Calculated properties

Task: estimate the HSE06 result for Br$_2$GdO$_2$Sb (space group P4mm, tetragonal).
Answer: calculated band-gap energy 2.45 eV

Q: What does r2SCAN give for Ag$_2$Au$_4$Sn intermetallic (space group Cmmm, orthorhombic)?
A: The avg. Im ε$_{inter}$ for λ from 800 to 2500 nm is 43.

Task: estimate the r2SCAN result for CLiO$_7$PZr (space group P2$_1$, monoclinic).
Answer: ΔH$_f$ -2.51 eV per atom

Q: What does r2SCAN give for Ba$_2$Pt$_3$InSn$_4$ intermetallic (space group P$\bar{4}$m2, tetragonal)?
A: The L* (CIELAB colour) is 78, the CIELAB a* is 2, the yellowness (b*) is 11 and the C*$_{ab}$ is 12.

Q: What does r2SCAN+U give for the neptunium vanadium fluoride NpVF$_6$ (space group Fm$\bar{3}$m, cubic)?
A: The calculated band-gap energy is 0.39 eV.

Q: What does r2SCAN give for the holmium iron carbide HoFeC$_2$ (space group Amm2, orthorhombic)?
A: The B$_0$ is 162 GPa.

Task: estimate the r2SCAN result for HfCuIn intermetallic (space group Cmcm, orthorhombic).
Answer: ΔH$_f$ -0.20 eV per atom

Q: What does r2SCAN give for Zn$_7$In$_6$ intermetallic (space group R$\bar{3}$m, rhombohedral)?
A: The Zn 3d orbital occupancy per atom is 10, the occupied Zn 3d band center relative to the Fermi level is -7.94 eV, the In 5s orbital occupancy per atom is 1.4, the occupied In 5s band center relative to the Fermi level is -5.05 eV, the In 5p orbital occupancy per atom is 2.3 and the occupied In 5p band center relative to the Fermi level is -3.55 eV.